Calculated properties

DFT (r2SCAN) predicts that Rh4SbTe3 in #63 has a net magnetic moment of 0.00 μB/atom. r²SCAN+U gives gallium monoxide (GaO) in #61 (no spin) a density of 4.97 g/cm³. r²SCAN+rVV10 predicts that CuTiSbS4 in #11 has a volume of 20.6 Å³/atom. DFT (r2SCAN) gives the (210) surface of WNiB in Pnma (no spin) a work function of 5.01 eV. DFT (r2SCAN) gives Mn2TiGe in #225 a shear modulus of 52 GPa and a Young's modulus of 133 GPa. DFT (r2SCAN) predicts that Hf6Ti20FeC27 in #225 has a bulk modulus of 255 GPa. DFT (r2SCAN) gives Fe3Rh4In in #123 a net magnetic moment of 1.68 μB/atom. DFT (r2SCAN) gives Ba2ScCrN4 in #2 a density of 5.26 g/cm³, an energy above competing phases of 119 meV/atom and a cohesive energy of 5.05 eV/atom. DFT (r2SCAN) gives Cu4Si3 in I-4m2 a formation energy of 0.00 eV/atom. DFT (r2SCAN) predicts that BaCu2S2 in #141 has a net magnetic moment of 0.00 μB/atom. r²SCAN+U+rVV10 gives molybdenum tetrafluoride (MoF4) in #43 a formation energy of -2.66 eV/atom. DFT (r2SCAN) gives BaNi3Se4 in #12 a net magnetic moment of 0.00 μB/atom.